| crystal | symmetry | case | method | remark | result |
|---|---|---|---|---|---|
| SrAcO2I | I4mm | S substituting for I, 1 in 5 | r2SCAN meta-GGA | - | ΔE_sub 2.54 eV |
| trigonal Ga9NAs8 | P31m, #157 | neutral arsenic antisite on the gallium site (AsGa) (site 1 of 4), 36-atom cell, μ_i = μ_i(pure element) | PET-OMat-S (machine-learned potential) | - | formation energy E_f 1.52 eV |
| Sr3PdSn3Bi2 | - | (10-10) film, about 14 Å thick (on the ordered crystal's own axes) | LDA+U | doubtful | work function Φ 3.23 eV |
| tetragonal TiRhCu2 | I4/mmm, #139 | - | r2SCAN meta-GGA | - | atomic volume 13.0 Å³ per atom |
| Cu3PSe4 | Pmn21 | Sn substituting for Se (site 2 of 3), 1 in 16 | HSE06 hybrid DFT | doubtful: it includes the strain energy of another functional's geometry | ΔE_sub 2.16 eV |
| orthorhombic ZrSnSe4 | Imm2, #44 | freestanding sheet, 1L nanosheet | HSE06 hybrid DFT | doubtful: this k-mesh is coarse for a metal | conduction band minimum below the vacuum level 4.38 eV |
| orthorhombic Ga2SiO5 | Cmcm, #63 | - | MACE-MPA-0 (machine-learned potential) | - | ΔH_f -2.25 eV atom⁻¹ |
| rhombohedral Mg2La3Al7 | R-3m, #166 | zinc incorporated on the aluminum sublattice (ZnAl) (7-fold site), site fraction 1/28 | GGA-PBEsol | - | ΔE_sub 0.04 eV |